compound; case; functional; Zn Bader charge (one atom, 4.4 Å from the defect center) [e]; Zn Bader charge (one atom, 4.5 Å from the defect center) [e]; Zn Bader charge (one atom, 4.7 Å from the defect center) [e]; Zn Bader charge (one atom, 5.1 Å from the defect center) [e]
wurtzite ZnO; Ga-on-Zn substitution adjacent to a Cu-on-Zn substitution, in the q = 0 charge state; r2SCAN; 1.27; 1.27; 1.27; 1.27